rev-vdW-DF2 run on reaction Al(dmap)I* → AlI* + dmap* on Al/Ni-terminated NiAl(110), dmap: 1-dimethylamino-2-propoxide (remark: this method missed its lab check) finished: Ea from the adsorbed reactant = 1.66 eV
r2SCAN+rVV10 run on AlEt3 adsorbed on bare Ir(111), coverage 0.98 per nm², intact (remark: partly dissociated, with a bond stretched by over 18%) finished: shortest bond from adsorbate Al to surface Ir = 2.43 Å, shortest bond from adsorbate C to surface Ir = 2.19 Å, maximum adsorption-induced Al–C bond length change = 0.414 Å, maximum adsorption-induced C–H bond length change = 0.014 Å, largest change in C-C bond length on adsorption = -0.013 Å
PBEsol on rescaled r2SCAN geometries run on rhodium (#225), self-supporting film (orientation (111), thickness 0.22 nm), 1 monolayer (remark: this method missed its lab check on elements' work functions) finished: electron work function = 5.75 eV
PBEsol on HSE06 geometries run on bixbyite In2O3 (Ia-3), vacancy of In, charge 0, spin 1/2, on the In site with 6 O at a mean 2.19 Å, about C2 symmetry, nucleus: In with 6 O at 2.07 to 2.28 Å, 4.43 Å from the atom with the most spin, mean of 2 alike (remark: the isotropic part lacks core polarization) finished: ¹¹⁵In isotropic hyperfine constant = -4.39 MHz, anisotropic ¹¹⁵In hyperfine interaction constant b (A∥ = a + 2b) = 0.14 MHz
ωB97M-V//ωB97X-D3(BJ) run on electron-impact fragmentation of HfF(OH)₃ gas into the positive ion HfF(OH)₂⁺ and the negative ion OH⁻ (remark: not checked against measurements) finished: 0 K thermochemical limit for the reaction = 10.88 eV
HSE06 hybrid DFT run on 2H-molybdenum disulfide (#194), nickel interstitial, Δμi = 0 for all elements, relative to the elemental phases (remark: a lower state may be missing; a hybrid suits this metal reservoir poorly; not checked against measurements) finished: formation energy ΔEf with the Fermi level at the center of the bandgap = 0.50 eV, q minimizing the formation energy E_f(q) at EF = Eg/2 above the VBM = 0.00 e, defect formation energy at the valence band maximum (q = +1) = 0.01 eV, defect formation energy at the valence band maximum (q = 0) = 0.50 eV
r2SCAN on r2SCAN+rVV10 geometries run on SiOₓ glass (x = 1.75, simulated as Si₄₀O₇₀), reaction Si-Si + HF → Si-F + H-Si of one molecule with one Si-Si bond, single reaction site chosen for low ETS, 2.29 Å bond, first shell of attacked Si: 3 O and 1 Si, of leaving Si: 3 O and 1 Si, θ at the leaving atom = 100°, 109° and 120° relative to the bond (remark: barely checked against measurements; the glass is a bond-switching model; other bonds change too; probably about 0.2 eV too low, to judge by coupled cluster on molecules) finished: relative TS energy ΔETS (w.r.t. the gas-phase reactant and guest-free glass) = 1.26 eV, barrier height from the molecule's lowest-energy configuration adjacent to the bond = 1.00 eV
ωB97M-V//r2SCAN+rVV10 run on amorphous TiO2 with 4.1 OH per nm², reaction O-H* + HfCl4 → O-HfCl3* + HCl at a full inhibitor layer of butylphosphonic acid (bound by BuPO3H2 + OH* → PC4H10O3* + H2O; 3.4 per nm²), less one molecule per cell,, 1.46 nm² cell (remark: not checked against measurements; one patch of a glass that a learned potential made; the reference layer relaxed to a lower form) finished: overall reaction energy, separated reactants to separated products = 1.22 eV
r2SCAN meta-GGA run on a-InGaZnO (In:Ga:Zn = 2:1:1), O atom (bonded to 3 In and 1 Ga; 2.62 Å from the defect) at interstitial H (charge +1; as a hydroxyl; nearest metals Zn at 2.2 Å, Ga at 2.4 Å, Zn at 2.4 Å, In at 2.6 Å and In at 2.8 Å) (remark: such values missed their lab check; a learned potential made the glass) finished: ¹⁷O NMR quadrupolar coupling parameter C_Q = -2.08 MHz, electric field gradient asymmetry parameter = 0.67
rev-vdW-DF2 run on solid Ga(C10H18N3)H2 (C10H18N3 has SMILES CN(C)Cc1ccc(CN(C)C)[n-]1), hypothetical molecular crystal isostructural with its aluminum counterpart, space group P21/c, 4 formula units per primitive cell (remark: this method missed its lab check on differences between like compounds; this functional's sublimation energies depend on the pseudopotentials) finished: electronic sublimation energy (no vibrational corrections) = 95.7 kJ/mol, sublimation enthalpy at 298 K, estimated as the static lattice energy magnitude minus 2RT = 90.7 kJ/mol, cohesive energy of the crystal relative to unrelaxed molecules = 99.2 kJ/mol, ΔE_intra (crystal conformation → relaxed gas-phase conformation) = -3.5 kJ/mol
HSE06 hybrid DFT run on interstitial O in amorphous In-Ga-O with an In/Ga atomic ratio of 1/1, site whose relaxed q = 0 state is a peroxy group, bonds in Å: first O to Ga 1.91 and In 2.34, second O to In 2.13 and 2.28 (remark: a learned potential made the glass; not checked against measurements, and a related check on crystals missed; the RPA puts such levels lower in energy; one site in one model; includes a lasting rearrangement of the glass) finished: trap depth Ec − Et (0/2-) = 1.20 eV
PBE0-D3(BJ)//ωB97X-D3(BJ) run on ligand-exchange pathway from MoO₂Br₂ + SiH₂Cl₂ to MoH(O)₂Br + SiHBrCl₂ in the gas phase (remark: not checked against measurements) finished: ΔH of reaction at 298 K = 48.4 kJ/mol